When the oxygen vacancy in WY2O6 (space group P2_12_12_1) (Wyckoff site 4a, x = 0.08, y = 0.84, z = 0.03) is calculated with DD-RSH-CAM (remark: further charges may be stable), the transition level above valence band (+2/0) is 4.74 eV and the transition level below conduction band (+2/0) is 1.49 eV. We ran r2SCAN+rVV10 with HSE06 band edges on the potassium vacancy in K2TeI6 (space group P2_1/c) (remark: further charges may be stable) and found that its zero phonon line (electron capture at charge 0) is 1.69 eV, its relaxation energy (electron capture at charge 0) is 0.95 eV, its mean phonon energy (electron capture at charge 0) is 12 meV, its lower bound on the Huang Rhys factor (electron capture at charge 0) is 78.5, its classical barrier to nonradiative capture (electron capture at charge 0) is 0.14 eV and its emission peak if radiative (electron capture at charge 0) is 0.74 eV.